{"compound": "Cs2PdI6", "space_group": "#225", "system": "V_Pd×, 36 atoms per supercell", "method": "PBEsol", "computed energy separation between the highest filled and lowest empty states [eV]": 0.000}
{"compound": "KAlSb4", "space_group": "#62", "system": "Te_Sb (site 3 of 4), 3.12% Te-doped", "method": "LDA", "computed energy separation between the highest filled and lowest empty states [eV]": 0.000}
{"compound": "GeSb2Se2Te2", "space_group": "R3m", "system": "S substituting for Se (6-fold site), 1 in 8", "method": "LDA", "computed energy separation between the highest filled and lowest empty states [eV]": 0.045}
{"compound": "InGe2BiSe5", "space_group": "#156", "system": "Sb_Ge (site 2 of 2), 25% Sb-doped", "method": "PBE", "computed energy separation between the highest filled and lowest empty states [eV]": 0.000}
{"compound": "InGa2AlSb4", "space_group": "#25", "system": "V_Sb× (next to 2 Al and 2 Ga), 32 atoms per supercell", "method": "r2SCAN", "computed energy separation between the highest filled and lowest empty states [eV]": 0.000}
{"compound": "Ga4Al4As3Sb5", "space_group": "#1", "method": "BLYP", "computed energy separation between the highest filled and lowest empty states [eV]": 0.018}
{"compound": "zinc-blende ZnS", "space_group": "#216", "system": "Cu_Zn, 25% Cu-doped", "method": "PBE0", "computed energy separation between the highest filled and lowest empty states [eV]": 0.000}
{"compound": "InGaPAs", "space_group": "Cm", "method": "PBE", "computed energy separation between the highest filled and lowest empty states [eV]": 0.086}
{"compound": "W3MoS2Se6", "space_group": "Pm", "system": "neutral W vacancy (site 1 of 3), 24-atom cell", "method": "r2SCAN+rVV10", "computed energy separation between the highest filled and lowest empty states [eV]": 0.056}
{"compound": "Ru4Ge3Si", "space_group": "R3", "system": "neutral Ru-on-Si antisite, 32-atom cell", "method": "LDA", "computed energy separation between the highest filled and lowest empty states [eV]": 0.000}
{"compound": "Sn3SiGe4", "space_group": "#8", "method": "PBEsol", "computed energy separation between the highest filled and lowest empty states [eV]": 0.000}
{"compound": "In5PAs4", "space_group": "#8", "system": "V_In× (site 2 of 5), 30 atoms per supercell", "method": "r2SCAN", "remark": "doubtful: the moment doesn't fit the electron count, so bands are partly filled on this k-mesh", "computed energy separation between the highest filled and lowest empty states [eV]": 0.000}
{"compound": "AlIn3NSb3", "space_group": "#160", "system": "Se_N, at a (0001) biaxial strain of +1.2% (ordered structure's axes), site fraction 1/4", "method": "PBEsol", "computed energy separation between the highest filled and lowest empty states [eV]": 0.000}
{"compound": "GaB2P3", "space_group": "P3m1", "system": "Se substituting for P (next to 1 B), 1 in 12", "method": "PBEsol", "computed energy separation between the highest filled and lowest empty states [eV]": 0.000}
{"compound": "ReSTe", "space_group": "#119", "system": "H_i×, 24 atoms per supercell", "method": "PBEsol", "computed energy separation between the highest filled and lowest empty states [eV]": 0.000}
{"compound": "Ga2MoO6", "space_group": "#136", "system": "Si_Ga, on 1 of 8 sublattice sites", "method": "PBEsol0", "computed energy separation between the highest filled and lowest empty states [eV]": 1.299, "largest single-site spin moment (m_max) [μ_B]": 0.515}